Simulation summary

Within r²SCAN+rVV10, Rb6I3Br2Cl in C2/m is found to have a mean Bader charge on rubidium atoms of 0.83 e, a mean Bader charge on iodine atoms of -0.81 e, a mean Bader charge on bromine atoms of -0.84 e and a mean Bader charge on chlorine atoms of -0.87 e.
Within r2SCAN meta-GGA, cubic NiRh5S8 in F-43m, No. 216 is found to have a mean Bader charge on nickel atoms of 0.54 e, a mean Bader charge on rhodium atoms of 0.55 e and a mean Bader charge on sulfur atoms of -0.41 e.
monoclinic NaYSn2Br8 in P2/m, No. 10 was studied in r²SCAN+rVV10, where its mean Bader charge on sodium atoms equals 0.88 e, its mean Bader charge on yttrium atoms equals 2.09 e, its mean Bader charge on tin atoms equals 1.23 e and its mean Bader charge on bromine atoms equals -0.68 e.
Within r2SCAN meta-GGA, tetragonal SrAu3Ge in I4mm, No. 107 is found to have a mean Bader charge on strontium atoms of 1.50 e, a mean Bader charge on gold atoms of -0.60 e and a mean Bader charge on germanium atoms of 0.31 e.
Within r2SCAN meta-GGA, MgPdIn5 in P4/mmm is found to have a mean Bader charge on magnesium atoms of 1.49 e, a mean Bader charge on palladium atoms of -0.82 e and a mean Bader charge on indium atoms of -0.13 e.
Within r2SCAN meta-GGA, trigonal Y2Cu6Al in P-3m1, No. 164 is found to have a mean Bader charge on yttrium atoms of 1.67 e, a mean Bader charge on copper atoms of -0.68 e and a mean Bader charge on aluminum atoms of 0.73 e.
Within r2SCAN meta-GGA, tetragonal ordered Hf0.5Zr4.5Al in P4/mmm, No. 123 is found to have a mean Bader charge on hafnium atoms of -0.38 e, a mean Bader charge on zirconium atoms of 0.33 e and a mean Bader charge on aluminum atoms of -1.28 e.
tetragonal ordered SrAu2Ga1.5Al0.5 in P-4m2, No. 115 was studied in r2SCAN meta-GGA, where its mean Bader charge on strontium atoms equals 1.44 e, its mean Bader charge on gold atoms equals -1.35 e, its mean Bader charge on gallium atoms equals 0.33 e and its mean Bader charge on aluminum atoms equals 1.52 e.
Within r²SCAN+rVV10, RbKSiSeS2 in C2/m is found to have a mean Bader charge on rubidium atoms of 0.83 e, a mean Bader charge on potassium atoms of 0.83 e, a mean Bader charge on silicon atoms of 2.56 e, a mean Bader charge on selenium atoms of -1.32 e and a mean Bader charge on sulfur atoms of -1.45 e.
orthorhombic Fe5Rh6Pt in Cmmm, No. 65 was studied in r2SCAN meta-GGA, where its mean Bader charge on iron atoms equals 0.72 e, its mean Bader charge on rhodium atoms equals -0.50 e and its mean Bader charge on platinum atoms equals -0.60 e.
312 MAX phase Ti3SnC2 was studied in r2SCAN meta-GGA, where its mean Bader charge on titanium atoms equals 1.60 e, its mean Bader charge on tin atoms equals -0.85 e and its mean Bader charge on carbon atoms equals -1.97 e.
LN-type zinc metastannate was studied in r2SCAN meta-GGA, where its mean Bader charge on zinc atoms equals 1.35 e, its mean Bader charge on tin atoms equals 2.59 e and its mean Bader charge on oxygen atoms equals -1.31 e.
Within r2SCAN meta-GGA, orthorhombic Zn2Ga3Sn in Cmcm, No. 63 is found to have a mean Bader charge on zinc atoms of 0.01 e, a mean Bader charge on gallium atoms of -0.03 e and a mean Bader charge on tin atoms of 0.06 e.
orthorhombic La2SnAs in Cmcm, No. 63 was studied in r²SCAN+rVV10, where its mean Bader charge on lanthanum atoms equals 1.49 e, its mean Bader charge on tin atoms equals -1.21 e and its mean Bader charge on arsenic atoms equals -1.77 e.
Li3Pd3Al2 in R3m was studied in r2SCAN meta-GGA, where its mean Bader charge on lithium atoms equals 0.84 e, its mean Bader charge on palladium atoms equals -1.75 e and its mean Bader charge on aluminum atoms equals 1.37 e.
orthorhombic Ti6AsN4 in Cmcm, No. 63 was studied in r2SCAN meta-GGA, where its mean Bader charge on titanium atoms equals 1.53 e, its mean Bader charge on arsenic atoms equals -1.75 e and its mean Bader charge on nitrogen atoms equals -1.86 e.